First-principles data

Formula, Space group, System, Method, Remark, Result
Pt2In3, P-3m1, "Ru-for-In substitution (Ru_In) (6-fold site), 1 in 18", GGA-PBEsol, -, unit-cell parameter a 4.535 Å; length of lattice vector c 5.491 Å; average nearest-neighbor distance at the 6-coordinate dopant site 2.841 Å; change in cell volume per atom -0.844 %
FrRb3Te2, P-4m2, "neutral Rb vacancy (site 1 of 3), 24-atom cell", DD-RSH-CAM, -, computed largest gap near EF 2.370 eV; total spin magnetic moment of the cell 1 μ_B; maximum atom-resolved spin moment 0.158 μ_B
HfZrTi2As2, I4mm, "neutral Ti-on-Zr antisite, 30-atom cell, from the pure elements", r2SCAN+SOC, doubtful: it includes the strain energy of another functional's geometry, formation enthalpy 0.65 eV
PdNi2InSb, P3m1, -, r²SCAN, -, mean atomic volume 16.4 Å³/atom
SrAg6Zn6, C2/m, "neutral Zn on the Ag site (Zn_Ag) (site 2 of 3), 26-atom cell, from the pure elements", GAM, doubtful: it includes the strain energy of another functional's geometry, formation enthalpy -0.11 eV
CaFePN, P4/nmm, -, r²SCAN, -, mean atomic volume 13.3 Å³/atom
Ge4Si5C3, P3m1, -, HSEsol, -, D(E) averaged from about 0.4 eV below to about 0.4 eV above EF 0.130 states/eV per atom
CaMgLa2 (110), P4mm, 7.8 Å film, DFT-LDA, -, workfunction 2.97 eV